{"formula": "rhombohedral Cl6 Na1 Rb2 Tl1", "sg": "R-3, rhombohedral", "xc": "DFT-r2SCAN", "static k value": 9.4}
{"formula": "ScBiO3", "sg": "Cc", "xc": "DFT-r2SCAN", "static k value": 36.0}
{"formula": "geikielite (MgTiO3)", "sg": "R-3", "case": "+2% biaxial strain in the (11-20) plane", "experiment": "unstrained MgTiO3 (R-3): static permittivity 17 (ceramic, at 5 GHz)", "xc": "DFT-PBEsol", "static k value": 20.3}
{"formula": "rhombohedral Cd1 Mg1 Mo1 O6 Zn1", "sg": "R3, rhombohedral", "xc": "DFT-PBEsol", "static k value": 25.8}
{"formula": "NaZn2GaO4", "sg": "I-42m", "case": "+1% biaxial strain in the (110) plane", "xc": "DFT-r2SCAN", "static k value": 7.5}
{"formula": "monoclinic H1 La1 Te2", "sg": "P21/m, monoclinic", "xc": "DFT-r2SCAN", "static k value": 12.1}
{"formula": "monoclinic Ag2 Pb1 S2 Se2 Sn1", "sg": "C2, monoclinic", "xc": "DFT-r2SCAN", "static k value": 24.4}
{"formula": "orthorhombic Lu1 Mg1 N1 O1", "sg": "Pmma, orthorhombic", "xc": "DFT-PBEsol", "remark": "doubtful", "static k value": 30.9}